Simulation summary

compound, space group, case, functional, remark, result
Sc2InN3, C2/c, -, PBEsol, without LO-TO splitting, highest phonon wavenumber at q = 0 (without LO–TO splitting) 602 cm⁻¹
InBi (indium bismuthide), P4/nmm, (001) in-plane biaxial strain of +0.8%, HSE06, doubtful, density of states within about 0.2 eV of the Fermi energy 0.221 states/eV per atom
Mg4CdS5, I-4m2, -, PBEsol, without LO-TO splitting, highest phonon wavenumber at q = 0 (without LO–TO splitting) 401 cm⁻¹
Ba2Sc2P2C, I4/mmm, -, r2SCAN, -, B0 47 GPa
Sc3Ni2Zn, P4/mmm, -, LDA (VWN), -, density of states within about 0.2 eV of the Fermi energy 0.725 states/eV per atom
In2TaAsO8, Cmmm, -, PBEsol, -, lowest Γ-point phonon frequency excluding acoustic modes (imaginary reported as negative) -79.07 cm⁻¹
SrTaP2O8, C2/m, (001) in-plane biaxial strain of +2%, r2SCAN, without LO-TO splitting, highest phonon wavenumber at q = 0 (without LO–TO splitting) 1200 cm⁻¹
SbS2, C2/m, +1% biaxial strain in the (001) plane, HSE06+D3(BJ), without LO-TO splitting, highest phonon wavenumber at q = 0 (without LO–TO splitting) 514 cm⁻¹